Within r²SCAN, La4Ir (I41/amd) is found to have a total magnetic moment per atom of 0.16 μB/atom.